First-principles data

Calculations on rhombohedral TbH<sub>2</sub>Br [R-3m, rhombohedral] (600 K) with r2SCAN+rVV10 yield a median mean free path of heat-carrying phonons of 13 nm, a κ-weighted median phonon speed of 2.3 km s⁻¹ and a thermal-conductivity-weighted median phonon lifetime of 5.3 ps.